crystal & system & functional & remark & result \\
\hline
cyclo[C(CH2)CHCHCHCHCH]* → cyclo[C(CH)CHCHCHCHCH]* + H* on Mo(110) & - & optB88-vdW//rev-vdW-DF2 & the same calculation in rev-vdW-DF2 missed its lab check & barrier height from the adsorbed reactant to the transition state 0.86 eV \\
BH2* dissociation to BH* + H* at the (10-11) surface of ruthenium & - & optB88-vdW//rev-vdW-DF2 & the same calculation in rev-vdW-DF2 missed its lab check & barrier height from the adsorbed reactant to the transition state 0.05 eV \\
the reaction ZnCl2* → ZnCl* + Cl* on Rh(111) precovered with 11.9 Zn per nm² & 1.01 nm² cell & r²SCAN+rVV10//rev-vdW-DF2 & the same calculation in rev-vdW-DF2 missed its lab check on clean surfaces' barriers; the surface itself rearranges; an adsorbed state may be short-lived; the slab's lower magnetic state isn't used; the top lies below the separated reactants or products & barrier height from the adsorbed reactant to the transition state 0.01 eV \\
reaction N(CH3)2* → CH3NCH2* + H* on Si-terminated tetragonal MoSi2(112) precovered with 1.6 N(CH3)2 per nm² & 1.24 nm² cell & r²SCAN+rVV10//rev-vdW-DF2 & the same calculation in rev-vdW-DF2 missed its lab check on clean surfaces' barriers & barrier height from the adsorbed reactant to the transition state 1.25 eV; activation energy of the reverse reaction from the separately adsorbed products 0.92 eV; TS energy shift, covered minus clean surface, gas-referenced 0.21 eV \\